Calculated properties

- Ca₂IrNbO₆ (No. 225): HSE06 calculated direct band gap 3.286 eV